Simulation summary

With r2SCAN meta-GGA, we obtain for a substitutional La impurity at the Al site in aluminum nitride (AlN) (electrically neutral) a La–N interatomic distance (3 closest N neighbours) of 2.26 Å, a La–N bond-stretching force constant (3 nearest N neighbours) of 9.7 eV/Å², a d(La–N) for the 4th nearest N atom of 2.32 Å and a bond-stretching force constant k between La and its 4th closest N atom of 7.6 eV/Å².
Calculations on La on Si's site in β-Si3N4 in P63/m (charge -1, La relaxed off the site, like an interstitial beside a vacancy) with r2SCAN meta-GGA yield an interatomic distance between La and the 5th nearest of the nitrogen atoms neighboring it or its starting position of 3.97 Å and a La–N bond-stretching force constant (5th closest N atom among the neighbours of La and of its original site) of -0.6 eV/Å².